Crystal; Symmetry; Case; experiment; Theory; Remark; Result
RuMn; P-6m2; -; -; r2SCAN; -; "density 9.56 g/cm³; energy above competing phases 92 meV/atom; cohesive energy 4.79 eV/atom; states at Fermi level 0.77 per eV per atom"
Sr3VSb3; Cmce; -; -; HSE06; -; formation energy -0.95 eV/atom
PdHfSi; Pnma; -; -; r2SCAN; -; magnetic moment 0.00 μB/atom
BC2N; R3m; -; BC2N (cubic (c-BC2N)): shear modulus = 238 GPa (polycrystal, nanostructure, nanocrystalline, Brillouin scattering); r2SCAN; -; "shear modulus 462 GPa; Young's modulus 1006 GPa"
Ba4SiP4; P-43n; -; -; LAK; -; "density 4.07 g/cm³; energy above competing phases -32 meV/atom"
SnGaAgO2; P1; -; -; r2SCAN+rVV10; -; "density 7.61 g/cm³; energy above competing phases 100 meV/atom; cohesive energy 4.34 eV/atom; states at Fermi level 0.10 per eV per atom"
W3Al2N6; P63/mcm; -; -; AFQMC on the volume (with the RPA's size correction); -; "bulk modulus by AFQMC 292 GPa; volume by AFQMC 9.68 Å³ per atom; correction by AFQMC to the volume -0.4 %"
Al2ScYO6; I41/a; -; -; r2SCAN; -; magnetic moment 0.00 μB/atom
AuScTe3; R-3m; -; -; r2SCAN+rVV10; -; formation energy -0.65 eV/atom
HfO7N2; P-1; -; -; r2SCAN+rVV10; -; computed band gap 3.94 eV
VI2; Pnnm; -; VI2 (CdI2 type, P-3m1): density = 5 g/cm³ (293 K, pyknometry); r2SCAN+U+rVV10; -; "density 5.34 g/cm³; energy above competing phases 84 meV/atom"
GeTcO4; I41md; (101)-oriented surface; -; r2SCAN; may be polar; surface energy 1.37 J/m2
Al2FeSb3; P3m1; -; -; r2SCAN; -; computed least direct gap 0.37 eV
Al2O5C; P-1; -; -; HSE06+D3; -; "computed least direct gap 6.94 eV; density 2.96 g/cm³"
Be3CoO; P-4m2; -; -; PBEsol; -; formation energy -1.15 eV/atom
ZrGa2CdO6; C2/c; -; -; r2SCAN; -; magnetic moment 0.00 μB/atom